Task: estimate the DFT (PBE) result for a (11-20)-oriented surface of MgLu intermetallic (space group No. 187) (8.2 Å thin film).
Answer: DOS within ~0.2 eV of E_F 1.459 states/eV per atom

Task: estimate the revPBE+D3(BJ) result for a 2D slab of AuBiAsBr (space group No. 160) (1L).
Answer: DOS within ~0.2 eV of E_F 0.131 states/eV per atom

Task: estimate the DFT (PBEsol) result for the (110) surface of NbMo (space group Pm-3m) (9.1 Å film).
Answer: DOS within ~0.2 eV of E_F 0.886 states/eV per atom

Task: estimate the DFT (PBEsol) result for a (11-20)-oriented surface of WC-type chromium monocarbide (5.3 Å thin film) (remark: doubtful).
Answer: DOS within ~0.2 eV of E_F 0.729 states/eV per atom

Task: estimate the DFT (PBEsol) result for TaNbN (tantalum niobium nitride) (space group No. 129).
Answer: DOS within ~0.2 eV of E_F 0.566 states/eV per atom

Task: estimate the DFT (PBE) result for NiCu6 intermetallic (space group No. 12).
Answer: DOS within ~0.2 eV of E_F 0.434 states/eV per atom

Q: What does DFT (PBE) give for TiN (titanium nitride)?
A: The DOS within ~0.2 eV of E_F is 0.408 states/eV per atom and the average Fermi velocity is 7.234 10⁵ m/s.

Q: What does r2SCAN meta-GGA give for a 2D slab of CuSnO2 (copper tin oxide) (space group No. 99) (3L)?
A: The DOS within ~0.2 eV of E_F is 0.233 states/eV per atom.

Q: What does PBE+D3(BJ) give for a (101)-oriented surface of CuO (cupric oxide) (space group No. 131) (10.1 Å thin film)?
A: The DOS within ~0.2 eV of E_F is 0.566 states/eV per atom.

Q: What does DFT (PBE) give for the (101) surface of Hf2Ga (space group I4/mcm) (4.2 Å film)?
A: The DOS within ~0.2 eV of E_F is 1.260 states/eV per atom.

Q: What does SCAN give for a (110)-oriented surface of VAl intermetallic (space group No. 123) (15.1 Å thin film)?
A: The DOS within ~0.2 eV of E_F is 0.591 states/eV per atom.

Task: estimate the DFT (PBEsol) result for a (110)-oriented surface of NiCuAl2 intermetallic (space group No. 123) (6.1 Å thin film).
Answer: DOS within ~0.2 eV of E_F 0.404 states/eV per atom